DFT results

C<sub>7</sub>H<sub>14</sub>ClNS<sub>2</sub>Sn (space group P-1); r²SCAN+rVV10; volume 10.9 Å³ per atom
Y3Co2Ag (space group P4/mmm); r2SCAN; volume 20.9 Å³ per atom